compound; space group; method; ΔH_f [eV atom⁻¹]; experiment
Rb2PdI4; P4/mmm; r2SCAN+rVV10; -1.07; -
Sr6P2ON; C2/m; r2SCAN+rVV10; -1.38; -
ScPtCu; Cmcm; DFT (r2SCAN); -0.81; -
LaPdZn3; P63/mmc; DFT (r2SCAN); -0.46; -
C16H24N6O6S2; P-1; r2SCAN+rVV10; -0.36; -
Sr2NiPd4Sn3; P-4m2; DFT (r2SCAN); -0.58; -
K3BiP2S8; P212121; r2SCAN+rVV10; -0.89; -
LiSr2RuN4; P21/m; DFT (r2SCAN); -0.59; -
Ti5Cu; Cmmm; DFT (r2SCAN); 0.02; -
TaNi2Pt5; Pbam; DFT (r2SCAN); -0.40; -
ScCuSi; P21/m; DFT (r2SCAN); -0.70; -
IrIn6; P4/mmm; DFT (r2SCAN); -0.08; -
C17H15NO3; P-1; r2SCAN+rVV10; -0.17; -
Fr4KP4; Cm; r2SCAN+rVV10; -0.48; -
NiTiO3; P1; r2SCAN+U; -2.46; NiTiO3 (R-3): formation enthalpy = -1202.4 kJ/mol (298 K)
Y3Sc2Ga3O12 garnet; -; DFT (r2SCAN); -3.26; -
cubic Sr2CrSbO6; -; r2SCAN+U; -2.61; -
Rb2Nb3Cl9; C2/m; r2SCAN+rVV10; -1.84; -
Zn3ScGaO6; R3m; DFT (r2SCAN); -2.24; -
NdAgAs2; P4/nmm; DFT (r2SCAN); -0.89; -
NaEuGdH6; P3; DFT (r2SCAN); -0.60; -
Dy2RuB6; Pbam; DFT (r2SCAN); -0.76; -
PrCm5N6; C2/m; DFT (r2SCAN); -1.55; -
Mn5ZnGa4; P4/mmm; DFT (r2SCAN); -0.20; -
Sc8GeP3Te4; R-3m; DFT (r2SCAN); -1.48; -
La4AsNSe2; P2/m; r2SCAN+rVV10; -1.94; -
Ta2VB2; P4/mbm; DFT (r2SCAN); -0.82; -
Tm4Ni13C4; Cmmm; DFT (r2SCAN); -0.38; -
alluaudite-type AgNi3(HPO4)2(PO4); -; r2SCAN+U; -1.85; -
MnRh6SiAs3; P-6m2; DFT (r2SCAN); -0.61; -
SrFe3(CO3)4; R3; r2SCAN+U; -1.82; -
MnRh4In3; P4/mmm; DFT (r2SCAN); -0.54; -